{"compound": "bare Ru(0001) vs. methylated a-SiO2 as a SiOCH model (2.8 nm⁻² Si-CH3, 1.4 nm⁻² OH)", "system": "initial uptake of dicarbonyl(cyclopentadienyl)(ethyl)ruthenium after the inhibitor acetic acid (100 Pa; a full layer wherever it stays), p_precursor = 10 Pa", "method": "transition-state theory on rev-vdW-DF2//r2SCAN+rVV10 (no better than guessing on published processes)", "remark": "this method missed its lab check on sticking probabilities; first steps on ideal surfaces, not a film's selectivity; one patch of a glass that a learned potential made; the slab may have a lower form; this approach missed its lab check on selectivity; uptake on Ru(0001) is rough", "base-10 logarithm of the uptake rate on Ru(0001) relative to SiOCH at 150 °C": -15.7, "base-10 logarithm of the uptake rate on Ru(0001) relative to SiOCH at 250 °C": -14.0, "base-10 logarithm of the uptake rate on Ru(0001) relative to SiOCH at 350 °C": -12.6}